Simulation summary

Within LDA on rescaled PBEsol geometries, the (30-34) surface of Co (cobalt metal) (No. 194) (vicinal, unreconstructed, terrace plane: (10-11), terrace termination: short d12, edge termination: 2nd lowest PBEsol energy, min. CN: 7 (Co)) (remark: not checked against measurements) is found to have a work function φ of 5.1 eV. Experimentally, Co (hcp, P63/mmc) has a work function of 5 eV.